{"formula": "bare cobalt(0001) versus amorphous SiO2, OH coverage 4.1 nm⁻²", "case": "initial uptake of trimethylaluminium with no inhibitor, partial pressure of the precursor: 10 Pa", "xc": "transition-state theory on r2SCAN+rVV10 (no better than guessing on published processes)", "remark": "this method missed its lab check on sticking probabilities; first steps on ideal surfaces, not a film's selectivity; one patch of a glass that a learned potential made; the limits are for a further step that takes 1 s or no time; the slab has a lower form; this approach missed its lab check on selectivity; uptake on Co(0001) may be too high", "lower bound on the base-10 logarithm of the uptake rate on Co(0001) relative to SiO2 at 350 °C": -2.3, "upper end of the range of log10(rate on Co(0001) / rate on SiO2) for uptake at 350 °C": 0.0}